Task: estimate the full matrix elements in PBEsol, on HSE06's bands result for trigonal magnesium arsenide (carriers: holes).
Answer: μ$_p$ (full-matrix-element calculation) 120 cm²/Vs

Q: What does full matrix elements in PBEsol, on HSE06's bands give for 1T-platinum disulfide in P-3m1 (carriers: holes)?
A: The μ$_p$ (full-matrix-element calculation) is 40 cm²/Vs.

Task: estimate the full matrix elements in PBEsol, on HSE06's bands result for HgCd2BeTe4 in Pmm2 (carriers: holes).
Answer: μ$_p$ (full-matrix-element calculation) 210 cm²/Vs

Task: estimate the full matrix elements in PBEsol, on HSE06's bands result for triclinic CdZnSi$_2$As$_2$P$_2$ in P1 (carriers: holes).
Answer: μ$_p$ (full-matrix-element calculation) 380 cm²/Vs

Q: What does full matrix elements in PBEsol, on HSE06's bands give for tetragonal Al$_2$GeTe in I-42d (carriers: holes)?
A: The μ$_p$ (full-matrix-element calculation) is 380 cm²/Vs.

Q: What does full matrix elements in PBEsol, on HSE06's bands give for BeGeN2 in P-4m2 (carriers: holes)?
A: The μ$_p$ (full-matrix-element calculation) is 150 cm²/Vs.

Task: estimate the full matrix elements in PBEsol, on HSE06's bands result for cubic LiInSi in F-43m (carriers: holes).
Answer: μ$_p$ (full-matrix-element calculation) 1200 cm²/Vs

Q: What does full matrix elements in PBEsol, on HSE06's bands give for tetragonal CuBTe$_2$ in I-42d (carriers: holes)?
A: The μ$_p$ (full-matrix-element calculation) is 4700 cm²/Vs.